Computed values

Calculations on an ordered monolayer of the sulfonic acid C10H5F17O3S (R-SO3H → RSO3* + H*, R = 1H,1H,2H,2H-perfluorodecyl, H* on a surface anion) on clean alpha-Al₂O₃ (0001) (molecules packed at 3.41 per nm², 2 to a cell) with optB88-vdW on rev-vdW-DF2 geometries (remark: not checked against measurements) yield a ΔE_rxn per molecule (vs uncoated surface + gas, negative if favourable) of -4.08 eV.

With r²SCAN+rVV10 on rev-vdW-DF2 geometries, we obtain for an ordered monolayer of the carboxylic acid C13H26O2 (R-COOH → RCOO* + ½ H2, R = dodecyl) on bare W(110) (4.04 molecules per nm², 2 per cell) (remark: not checked against measurements) a ΔE_rxn per molecule (vs uncoated surface + gas, negative if favourable) of -3.18 eV and a work function of the surface without the monolayer of 5.02 eV.

Calculations on an ordered monolayer of the alkyne C20H38 (R-C≡CH → RCC* + ½ H2, R = octadecyl) on pristine (111) facet of Cu (molecules packed at 3.64 per nm², 1 to a cell) with rev-vdW-DF2 (remark: not checked against measurements) yield a ΔE_rxn per molecule (vs uncoated surface + gas, negative if favourable) of -2.18 eV, a grafting energy per unit area from the vapour onto the ungrafted surface (negative = favourable) of -7.9 eV/nm² and a work function of the surface without the monolayer of 5.07 eV.

Calculations on an ordered monolayer of the phosphonic acid C11H25O4P (R-PO(OH)2 → RPO3H* + ½ H2, R = 11-hydroxyundecyl) on pristine (110) facet of Mo (molecules packed at 4.09 per nm², 2 to a cell) with r²SCAN+rVV10 on rev-vdW-DF2 geometries (remark: not checked against measurements) yield a ΔE_rxn per molecule (vs uncoated surface + gas, negative if favourable) of -3.89 eV and a work function of the surface without the monolayer of 4.77 eV.

Calculations on an ordered monolayer of the phosphonic acid C18H39O3P (R-PO(OH)2 → RPO3H* + H*, R = octadecyl, H* on a surface anion) on bare m-HfO₂(-111) surface (molecules packed at 2.29 per nm², 1 to a cell) with r²SCAN+rVV10 on rev-vdW-DF2 geometries (remark: not checked against measurements; protons moved, so the layer isn't quite the equation's product) yield a ΔE_rxn per molecule (vs uncoated surface + gas, negative if favourable) of -5.37 eV.

Calculations on an ordered monolayer of the phosphonic acid C6H2F5O3P (R-PO(OH)2 → RPO3H* + H*, R = pentafluorophenyl, H* on a surface anion) on clean Cu₂O(111) surface (molecules packed at 3.23 per nm², 2 to a cell) with optB88-vdW on rev-vdW-DF2 geometries (remark: not checked against measurements; a non-stoichiometric surface may be more stable; includes a rearrangement of the surface) yield a ΔE_rxn per molecule (vs uncoated surface + gas, negative if favourable) of -3.01 eV.

With optB88-vdW on rev-vdW-DF2 geometries, we obtain for an ordered monolayer of the carboxylic acid C9H18O2 (R-COOH → RCOO* + ½ H2, R = octyl) on bare TiN(100) (3.2 molecules per nm², 2 per cell) (remark: not checked against measurements) a ΔE_rxn per molecule (vs uncoated surface + gas, negative if favourable) of -3.16 eV.

With r²SCAN+rVV10 on rev-vdW-DF2 geometries, we obtain for an ordered monolayer of the phosphonic acid C4H11O3P (R-PO(OH)2 → RPO3* + H2, R = butyl) on pristine (0001) facet of Ru (molecules packed at 3.17 per nm², 1 to a cell) (remark: not checked against measurements) a ΔE_rxn per molecule (vs uncoated surface + gas, negative if favourable) of -2.42 eV and a work function of the surface without the monolayer of 5.17 eV.

With BEEF-vdW on rev-vdW-DF2 geometries, we obtain for an ordered monolayer of the thiol C11H24S (R-SH → RS* + H*, R = undecyl, H* on a surface anion) on bare anatase TiO2(101) (5.17 molecules per nm², 2 per cell) (remark: not checked against measurements; protons moved, so the layer isn't quite the equation's product) a ΔE_rxn per molecule (vs uncoated surface + gas, negative if favourable) of -0.90 eV.